Formula & System & Functional & Remark & Initial-state Ga 1s binding-energy shift (relative to its element's mean in the defect-free film) [eV] & Initial-state Ga 1s binding-energy shift (relative to the same atom without the defect) [eV] \\
\hline
amorphous multicomponent oxide with In, Ga and Zn cations in a mole ratio of 4:2:3 & Ga atom (bonded to 5 O; 3.75 Å from the defect) at an O vacancy (charge +2; the missing O was bonded to 1 In, 1 Ga and 1 Zn; nearest metals Zn at 2.0 Å, Ga at 2.5 Å, In at 2.5 Å, Zn at 3.2 Å and Ga at 3.6 Å) & r2SCAN meta-GGA & not checked against measurements; a learned potential made the glass; without the cell's charged background, about 0.2 eV higher per unit of positive charge; with the core hole its sign may differ & 0.20 & 0.20 \\
amorphous In-Ga-Zn oxide (In:Ga:Zn = 1:3:6) & Ga atom (bonded to 4 O; 3.83 Å from the defect) at interstitial H (charge -1; as a hydroxyl; nearest metals Zn at 2.4 Å, Zn at 2.4 Å, In at 2.6 Å, Zn at 2.7 Å and Zn at 2.7 Å) & r2SCAN meta-GGA & not checked against measurements; a learned potential made the glass; metals trap two of the electrons, and in HSE06 such forms are almost never as stable as charge +1; without the cell's charged background, about 0.2 eV higher per unit of positive charge; with the core hole its sign may differ & -0.09 & 0.06 \\
am-Ga$_{2}$O$_{3}$ & Ga atom (bonded to 4 O; 3.09 Å from the defect) at interstitial H (charge +1; as a hydroxyl; nearest metals Ga at 2.4 Å, Ga at 2.5 Å, Ga at 2.7 Å, Ga at 3.1 Å and Ga at 3.3 Å) & r2SCAN meta-GGA & not checked against measurements; a learned potential made the glass; includes a lasting rearrangement of the glass; without the cell's charged background, about 0.2 eV higher per unit of positive charge; with the core hole its sign may differ & 0.09 & -0.08 \\
amorphous multicomponent oxide with In, Ga and Zn cations in a mole ratio of 1:4:1 & Ga atom (bonded to 4 O; 3.54 Å from the defect) at an O vacancy holding one H (charge -1; as H on metal; the missing O was bonded to 3 Ga; nearest metals Ga at 1.5 Å, Ga at 1.6 Å, Ga at 2.1 Å, Ga at 2.7 Å and Ga at 3.4 Å) & r2SCAN meta-GGA & not checked against measurements; a learned potential made the glass; metals trap two of the electrons, and in HSE06 such forms are almost never as stable as charge +1; without the cell's charged background, about 0.2 eV higher per unit of positive charge; with the core hole its sign may differ & -0.13 & -0.50 \\
am-InGaZnO$_{4}$ & Ga atom (bonded to 4 O; 3.83 Å from the defect) at an O vacancy holding one H (charge +1; as H on metal; the missing O was bonded to 1 In, 1 Ga and 1 Zn; nearest metals Zn at 2.0 Å, Ga at 2.0 Å, In at 2.5 Å, Ga at 2.7 Å and Ga at 3.1 Å) & r2SCAN meta-GGA & not checked against measurements; a learned potential made the glass; without the cell's charged background, about 0.2 eV higher per unit of positive charge; with the core hole its sign may differ & -0.05 & -0.11 \\
amorphous multicomponent oxide with In, Ga and Zn cations in a mole ratio of 2:2:1 & Ga atom (bonded to 5 O; 3.96 Å from the defect) at interstitial H (charge -1; as H on metal; nearest metals Ga at 1.8 Å, Zn at 1.9 Å, In at 2.0 Å, Ga at 3.3 Å and Zn at 3.7 Å) & r2SCAN meta-GGA & not checked against measurements; a learned potential made the glass; usually not the lowest form at this charge; without the cell's charged background, about 0.2 eV higher per unit of positive charge; with the core hole its sign may differ & -0.05 & 0.03 \\
amorphous multicomponent oxide with In, Ga and Zn cations in a mole ratio of 1:1:2 & Ga atom (bonded to 5 O; 3.73 Å from the defect) at interstitial H (charge +1; as a hydroxyl; nearest metals Zn at 2.2 Å, Zn at 2.5 Å, Zn at 2.5 Å, In at 2.7 Å and Zn at 3.1 Å) & r2SCAN meta-GGA & not checked against measurements; a learned potential made the glass; without the cell's charged background, about 0.2 eV higher per unit of positive charge; with the core hole its sign may differ & -0.40 & -0.03 \\
amorphous In-Ga-Zn oxide (In:Ga:Zn = 2:1:2) & Ga atom (bonded to 4 O; 3.73 Å from the defect) at an O vacancy holding one H (charge +1; as H on metal; the missing O was bonded to 1 In, 1 Ga and 2 Zn; nearest metals Zn at 2.0 Å, Zn at 2.0 Å, Ga at 2.2 Å, In at 2.9 Å and Zn at 3.1 Å) & r2SCAN meta-GGA & not checked against measurements; a learned potential made the glass; includes a lasting rearrangement of the glass; without the cell's charged background, about 0.2 eV higher per unit of positive charge; with the core hole its sign may differ & 0.05 & -0.07 \\